First-principles data

diffusion of the Si vacancy along the (011) twin boundary in C54 TiSi2, in the a<b<c setting by r2SCAN (remark: not checked against measurements) → energy of the defect at the boundary minus that of the same defect in bulk TiSi2 -0.36 eV
diffusion of the Ti vacancy along the coincidence interface of C54 TiSi2(001) with Si-terminated 3C-SiC(111), 10.7° twist, 3:7 matching of 2D unit cells, 1.6% and 1% strain on the SiC side, axes a, b, c in order of increasing length by RPBE (remark: the same calculation in r2SCAN missed its lab check; an idealized interface; may depend on the cell's width) → energy of the defect at the boundary minus that of the same defect in bulk TiSi2 -1.93 eV
diffusion of the Ti self-interstitial along the coincidence interface of C54 TiSi2(001) with bcc Ta(110), matched at 6:15 surface cells, rotated by 10.7°, Ta strained by 1.6% and 0.2%, with a the shortest axis and c the longest by PBEsol (remark: the same calculation in r2SCAN missed its lab check; an idealized interface) → energy of the defect at the boundary minus that of the same defect in bulk TiSi2 -3.06 eV
diffusion of the Si self-interstitial along the coherent interface of C54 TiSi2(001) with O-terminated α-quartz SiO2(0001), matched at 1:1 surface cells, rotated by 0.1°, SiO2 strained by -2.9% and -3.4%, with a the shortest axis and c the longest by r2SCAN (remark: this method missed its lab check; an idealized interface; metastable, as the host can rebuild around the defect) → energy of the defect at the boundary minus that of the same defect in bulk TiSi2 -1.57 eV